Q: What does r2SCAN molecular dynamics give for one impact of a neutral 25 eV Ar atom on fluorinated monoclinic HfO2(-111), with 18.3 F per nm², after adding 3.1 HF per nm² (incident along the normal, on a line that passes 1.60 Å from F 2.5 Å below the top and 0.76 Å from F 3.6 Å below the top, slab at 0 K, depths below the host's highest atom, negative above it) (remark: one trajectory, not a mean)?
A: The depth of the projectile at t = 1.2 fs is -2.50 Å, the depth of the projectile at t = 7.1 fs is -1.85 Å, the depth of the projectile at t = 13 fs is -1.20 Å, the depth of the projectile at t = 18.9 fs is -0.55 Å, the depth of the projectile at t = 24.9 fs is 0.10 Å and the depth of the projectile at t = 30.8 fs is 0.74 Å.

Q: What does RPBE//rev-vdW-DF2 give for the reaction RhCl(CO)2* → RhCl(CO)* + CO* on Si-terminated MnP-type RhSi(011) (axes b < a < c) precovered with 7.6 I per nm² (1.58 nm² cell) (remark: the layer rearranges into a higher form than its reference, and a lower one may exist; it binds differently on the clean surface)?
A: The ETS(covered) − ETS(clean), both relative to the gas phase is 4.00 eV.

Q: What does PBE0-D3(BJ)/SMD//B3LYP-D4 give for the aqueous cleavage of the Si-O bond of Si(OH)3-OSi(OH)3 (a cluster model of SiO2) by H3PO4 with H3O⁺ (3 further explicit waters, etchant at 1 mol/L, its parts already together, associative path) (remark: this method missed its lab check)?
A: The overall free-energy barrier ΔG‡ (25 °C, largest climb from the reactants or any earlier minimum) is 64.1 kJ mol⁻¹ and the log10 k (Eyring, per bond, k in s⁻¹, 25 °C, 1 M preassociated etchant) is 1.6.

Q: What does rev-vdW-DF2 give for a 4-atom Ta cluster on bare rutile TiO2(110) (unreacted with the surface) (remark: the same calculation in r2SCAN+rVV10 missed its lab check; rests on an intact structure that is metastable against reacting with the surface; depends on the slab's thickness)?
A: The total energy difference, heaped or upright configuration minus flat-lying configuration is 2.01 eV.

Q: What does r2SCAN give for Re impurity at the Sigma 3 (111) symmetric tilt boundary about [1-10] in bcc W (most stable site, one solute atom per 0.70 nm²)?
A: The shortest Re-W distance from the solute is 2.48 Å, the Bader charge on the Re solute atom is -0.88 e and the Voronoi atomic volume of segregated Re is 15.7 Å^3.

Q: What does harmonic transition-state theory on RPBE//rev-vdW-DF2 give for the elementary step Al(CH3)2Cl2* + TiCl3* → Ti(CH3)Cl3* + Al(CH3)Cl2* on Al-terminated Al3Ti(110) (remark: the barrier may be too low, as DFT didn't follow the whole path; only an estimate, as no saddle converged)?
A: The base-10 logarithm of the per-site forward rate constant in s⁻¹ at 200 °C and unit coverages is 1.4, the base-10 logarithm of the per-site forward rate constant in s⁻¹ at 300 °C and unit coverages is 3.1, the base-10 logarithm of the per-site forward rate constant in s⁻¹ at 400 °C and unit coverages is 4.3 and the log10(k_rev/s⁻¹) at 300 °C, per site at unit coverages is 2.2.

Q: What does r2SCAN give for niobium trialuminide in #139 (D022 structure, in shear on (001) along [010], other stresses relaxed)?
A: The interatomic distance of the most elongated Nb-Al neighbor pair at 17.5% applied shear strain is 3.229 Å and the interatomic distance of the most elongated Nb-Al neighbor pair at 21% applied shear strain is 3.316 Å.

Q: What does HSE06 give for a substitutional zinc impurity at the hafnium site in hafnium zirconate in #7 (polar orthorhombic phase, Hf and Zr in alternate (001) planes, charge -1, spin 1/2, about C1 symmetry, nucleus: Hf with 7 O at 2.03 to 2.27 Å, 4.69 Å from the atom with the most spin) (remark: this charge is never the stable one)?
A: The net spin within the atom's Voronoi cell is 0.001 electrons.

Q: What does r2SCAN give for a substitutional molybdenum impurity at the gallium site in zinc-blende gallium monoarsenide in #216 (net spin 2 μB at charge +1 and 1 μB at charge 0) (remark: the spin is unsure; such values missed their lab check)?
A: The relaxation energy in charge state +1, from the equilibrium geometry of charge state 0 is 0.07 eV, the Huang–Rhys factor in charge state +1, starting from the geometry of charge state 0 is 3.1, the 1D effective phonon energy ħΩ, charge +1, +1/0 CCD is 19 meV, the relaxation energy in charge state 0, from the equilibrium geometry of charge state +1 is 0.07 eV, the Huang–Rhys factor in charge state 0, starting from the geometry of charge state +1 is 3.1 and the 1D effective phonon energy ħΩ, charge 0, +1/0 CCD is 20 meV.

Task: estimate the PBEsol ΔSCF on r2SCAN+rVV10 geometries result for a Hf atom (in C8H25HfN4; bonded to 4 N, and to O of the surface) of reacted Hf(NMe2)4 (turned into C8H25HfN4 (with H from the slab, on O)) on hydroxylated wurtzite ZnO(10-10), with 3.0 terminal OH, 3.0 bridging OH and 3.0 H2O per nm² (coverage 0.75 per nm²) (remark: its lab check passed, but had no case like this; its calibration, in a metal, may not carry over; other products may be lower; less sure for a transition metal in a compound).
Answer: binding energy Eb of the hafnium 4f7/2 level with respect to the vacuum level of the surface without adsorbates (calibrated to one measured line) 19.73 eV

Q: What does r2SCAN+rVV10 give for a surface Ru atom (bonded to H and 12 Ru; 2.1 Å below the adsorbate-free surface's top heavy atom; one of 3 alike) beside intact adsorbed SiH3(NMe2) on Ru(0001), with a full layer of H in fcc hollows (coverage 0.99 per nm²)?
A: The d_Ru-H is 2.00 Å, the lower end of the Ru–Ru bond-length range is 2.62 Å and the Ru-Ru bond length (max) is 2.83 Å.

Task: estimate the r2SCAN result for the 11 O atoms (those within 4 Å of the defect) at interstitial H (charge -1; as H on metal; nearest metals In at 1.8 Å, Zn at 1.9 Å, Ga at 2.7 Å, Zn at 2.8 Å and In at 3.6 Å) in amorphous In-Ga-Zn oxide (In:Ga:Zn = 2:1:2) (remark: not checked against measurements; a learned potential made the glass; usually not the lowest form at this charge; includes a lasting rearrangement of the glass; without the cell's charged background, about 0.2 eV higher per unit of positive charge).
Answer: mean O 1s binding energy shift in the initial-state approximation, relative to the same atoms without the defect 0.00 eV